{"formula": "the reaction CH3CH2OH* → CH2CH2OH* + H* on Ru(0001) precovered with 1.3 hfac per nm²", "case": "1.59 nm² cell, hfac: hexafluoroacetylacetonate", "xc": "harmonic transition-state theory on optB88-vdW//rev-vdW-DF2", "remark": "the same calculation in rev-vdW-DF2 missed its lab check on clean surfaces' barriers; any barrier to entering the layer is left out", "log10(sr) at 300 °C, with sr the reactive sticking coefficient without blocking by the layer": 0.0}
{"formula": "the reaction MoCl5* → MoCl4* + Cl* on Mo(321) precovered with 7.2 CO per nm²", "case": "1.11 nm² cell", "xc": "harmonic transition-state theory on rev-vdW-DF2", "remark": "this method missed its lab check on clean surfaces' barriers; the layer rearranges into a higher form than its reference, and a lower one may exist; any barrier to entering the layer is left out; may be too fast, as any rise to the separated fragments isn't counted", "log10(sr) at 300 °C, with sr the reactive sticking coefficient without blocking by the layer": 0.0}